{"formula": "clean Co(0001)", "case": "surface Co atom (bonded to 9 Co, and to Si of the adsorbate; level with the adsorbate-free surface's top heavy atom) beside reacted SiI4 (split into Si (on Co) and 4 × I (on Co)), coverage 1.19 per nm²", "xc": "r2SCAN+rVV10", "remark": "other products may be lower", "lower end of the Co–Co bond-length range [angstrom]": 2.38, "longest Co–Co bond length [angstrom]": 2.48, "Co–Si bond length to the adsorbate [angstrom]": 2.25}